Calculated properties

* Ba2SnSbO6 [Fm-3m, No. 225]: r2SCAN+rVV10 energy of formation -2.40 eV per atom
* Sn4S5 [I4/m, No. 87]: r2SCAN+rVV10 energy of formation -0.42 eV per atom